## BaZn2AlGe (I4mm), neutral vacancy on the Ge sublattice, pure-element reservoirs, 25-atom supercell
r²SCAN+SOC results
remark: doubtful
formation energy: 1.81 eV

## Ti4WGe3 (C2/c), neutral vacancy on the Ge sublattice (next to 8 Ti and 2 W), pure-element reservoirs, 32-atom supercell
vdW-DF-cx results
remark: doubtful: it includes the strain energy of another functional's geometry
formation energy: 3.95 eV

## InAlS3 (C2/m), neutral Al self-interstitial, pure-element reservoirs, 30-atom supercell
r²SCAN+D3(BJ)-ATM results
formation energy: -1.16 eV

## Zr2PtNiGe4 (Pm), neutral Ni on the Ge site (next to 3 Ge, 2 Ni, 1 Pt and 3 Zr), pure-element reservoirs, 32-atom supercell
DFT (PBEsol) results
formation energy: 0.73 eV

## Ba2Pd3As3 (Immm), neutral As vacancy (3-fold site), 32-atom cell, from the pure elements
GAM results
remark: doubtful: it includes the strain energy of another functional's geometry
formation energy: 1.21 eV

## Ca5InGa2 (Fmmm), neutral Ca interstitial, 32-atom cell, from the pure elements
HSE06 hybrid DFT results
remark: doubtful: it includes the strain energy of another functional's geometry
formation energy: 1.10 eV

## TaNb2MoCo12 (I4mm), neutral Mo-on-Nb antisite (site 1 of 2), 32-atom cell, from the pure elements
PET-OMat-S (machine-learned potential) results
formation energy: 0.58 eV

## TlCdZrF7 (Cmcm), neutral vacancy on the F sublattice (site 4 of 4), pure-element reservoirs, 40-atom supercell
DFT-LDA results
remark: doubtful: it includes the strain energy of another functional's geometry
formation energy: 5.42 eV

## Mg3Rh3In (R-3m), neutral In interstitial, 28-atom cell, from the pure elements
BLYP results
remark: doubtful: it includes the strain energy of another functional's geometry
formation energy: 0.84 eV

## PbSn2HgTe4 (P2/m), neutral Te on the Sn site (site 1 of 2), pure-element reservoirs, 32-atom supercell
HSE06 hybrid DFT results
remark: doubtful: it includes the strain energy of another functional's geometry
formation energy: 0.90 eV

## In4Se3S, neutral vacancy on the In sublattice (site 3 of 8) in a sheet, pure-element reservoirs, 32-atom supercell
HSE06 hybrid DFT results
remark: doubtful: it includes the strain energy of another functional's geometry
formation energy: 3.02 eV

## Pt2AgSn4 (R-3m), neutral Pt on the Sn site (6-fold site), pure-element reservoirs, 28-atom supercell
r2SCAN meta-GGA results
remark: doubtful: it includes the strain energy of another functional's geometry
formation energy: 0.77 eV

## Cd6SnO8 (Fm-3m), neutral vacancy on the O sublattice (6-fold site), pure-element reservoirs, 30-atom supercell
DFT (PBEsol) results
formation energy: 2.92 eV

## Ge2SSe, neutral vacancy on the Se sublattice in a sheet, pure-element reservoirs, 32-atom supercell
HSE06 hybrid DFT results
remark: doubtful: it includes the strain energy of another functional's geometry
formation energy: 2.07 eV

## MoNi7 (P-6m2), neutral Ni vacancy (site 1 of 3), 24-atom cell, Mo-rich
r2SCAN meta-GGA results
formation energy: 1.44 eV

## Ti2Mn4Al3 (P-3m1), neutral Ti on the Al site (next to 8 Mn and 6 Ti), pure-element reservoirs, 36-atom supercell
r2SCAN meta-GGA results
remark: doubtful
formation energy: 0.22 eV

## Sc2CS (R-3m), neutral vacancy on the S sublattice, pure-element reservoirs, 28-atom supercell
PET-OMAD-S (machine-learned potential) results
formation energy: 3.90 eV

## K2PbHfSe4 (P2/m), neutral Se self-interstitial, pure-element reservoirs, 32-atom supercell
DFT (PBEsol) results
formation energy: 0.70 eV

## MnPd14Cu (P4/mmm), neutral Cu on the Pd site (site 1 of 5), pure-element reservoirs, 32-atom supercell
r2SCAN meta-GGA results
formation energy: -0.12 eV

## CaPtGa (P-6m2), neutral B interstitial, 36-atom cell, from the pure elements
PET-OMAD-S (machine-learned potential) results
formation energy: 0.62 eV

## In5GaP5As (Pmm2), neutral P interstitial, 24-atom cell, from the pure elements
MACE-MPA-0 (machine-learned potential) results
formation energy: 2.12 eV

## BaCaGa2Si2 (P63/mmc), neutral Si vacancy, 36-atom cell, from the pure elements
rev-vdW-DF2 results
remark: doubtful: it includes the strain energy of another functional's geometry
formation energy: 1.43 eV

## MgCd3SeTe3 (R3m), neutral Se on the Te site (site 1 of 3), pure-element reservoirs, 32-atom supercell
MACE-MPA-0+D3(BJ) (machine-learned potential) results
formation energy: -0.54 eV

## Y3PS2 (P-3m1), neutral S on the P site, pure-element reservoirs, 24-atom supercell
DFT (PBEsol) results
formation energy: -0.83 eV